DFT results

formula & space group & functional & imaginary part of the dielectric constant due to interband transitions at 3 eV & imaginary part of the dielectric constant due to interband transitions at 5 eV \\
\hline
Ba4Bi3ScO12 & Im-3m & r2SCAN meta-GGA & 1.7 & 3.4 \\